Simulation summary

According to HSE12s, the (10-10) surface of BaGdO3 [R-3c] (5.3 Å film) has a calculated band gap of 2.04 eV.